Calculated properties

| Compound | Case | Theory | Remark | Result |
|---|---|---|---|---|
| abstraction reaction Nb(CH3O)5 + OH → Nb(CH3O)4(HCHO) + H2O in the gas phase | - | transition-state theory with Eckart tunneling on ωB97M-V//ωB97X-D3(BJ) | not checked against measurements; in ωB97M-V at 300 °C it's limited by collisions, so only an upper bound; overstated, as the saddle lies below the reactants | base-10 logarithm of the high-pressure-limit probability of reaction per collision at 100 °C 0.0; base-10 logarithm of the high-pressure-limit probability of reaction per collision at 200 °C 0.0; base-10 logarithm of the high-pressure-limit probability of reaction per collision at 300 °C 0.0; base-10 logarithm of the high-pressure-limit probability of reaction per collision at 400 °C -0.1 |
| single Cr adatom on the Nb(110) surface | - | r2SCAN+rVV10 | this method missed its lab check on barriers | ΔE_hop, easy direction 0.200 eV |
| the reaction CH3CH2I* → C2H5* + I* on Mo(110) precovered with 1.7 C6H6 per nm² | 1.75 nm² cell | optB88-vdW//rev-vdW-DF2 | the same calculation in rev-vdW-DF2 missed its lab check on clean surfaces' barriers; the clean surface's cell may differ in width; further bonds break past the saddle | ΔΔE_TS (covered − clean, each vs. gas phase) -0.18 eV |
| Ge(100)-(2×1), with one OH and one H on each dimer, and every OH on the same side of the row, after replacing 1.6 OH per nm² by Cl | 1.28 nm² cell | rev-vdW-DF2//r2SCAN+rVV10 | r2SCAN+rVV10 missed its lab check on level shifts | shift of the vacuum level from the unmodified surface, relative to the potential deep in the slab 0.56 eV |